Calculations on interstitial H in amorphous In-Sn-Zn-O with an In:Sn:Zn atomic ratio of 1:1:1 (charge -1, as a hydroxyl whose O is bonded to Zn at 2.04 Å, Zn at 2.05 Å, In at 2.34 Å, with the next O 1.43 Å from H) with r2SCAN (remark: a learned potential made the glass; this method's wavenumbers just missed their lab check) yield a ν_O-H (harmonic) of 2480 cm^-1, an interatomic distance of the O–H bond of 1.025 Å and a Bader charge of H of 0.61 e.